DFT results

With rev-vdW-DF2, we obtain for the surface reaction Al(Me-amd)(CH3)* ⟶ Al(CH3)* + Me-amd* on an Al-terminated NiAl(100) slab (Me-amd: N,N'-dimethylacetamidinate) an Al-N bond length in the transition state (breaking bond) of 2.50 Å, a modulus of the imaginary harmonic frequency of the transition structure on a rigid slab of 77 cm^-1 and a zero-point energy contribution to the forward activation barrier of 0.01 eV.
With rev-vdW-DF2, we obtain for N(CH3)3 release from AlH3(N(CH3)3)* on Mo(110) precovered with 14.3 Al per nm², leaving AlH3* and N(CH3)3* (surface cell area 1.12 nm²) an Al-N bond length in the transition state (breaking bond) of 3.51 Å, a modulus of the imaginary harmonic frequency of the transition structure on a rigid slab of 40 cm^-1 and a zero-point energy contribution to the forward activation barrier of -0.08 eV.
Calculations on the reaction Al(N(CH3)2)3* → Al(N(CH3)2)2* + N(CH3)2* on Al-terminated θ-CuAl2(001) precovered with 15.9 Al per nm² (surface cell area 1.83 nm²) with rev-vdW-DF2 (remark: the surface itself rearranges) yield an Al-N bond length in the transition state (breaking bond) of 3.18 Å, a modulus of the imaginary harmonic frequency of the transition structure on a rigid slab of 48 cm^-1 and a zero-point energy contribution to the forward activation barrier of -0.04 eV.
With rev-vdW-DF2, we obtain for the reaction Al(N(CH3)2)2(dmap)* → Al(N(CH3)2)(dmap)* + N(CH3)2* on Al/Cu-terminated η2-CuAl(001) (axes b < c < a) (dmap: 1-dimethylamino-2-propoxide) an Al-N bond length in the transition state (breaking bond) of 3.42 Å, a modulus of the imaginary harmonic frequency of the transition structure on a rigid slab of 61 cm^-1, a Bader charge on the adsorbate in the transition state (net) of -1.61 e and a zero-point energy contribution to the forward activation barrier of -0.08 eV.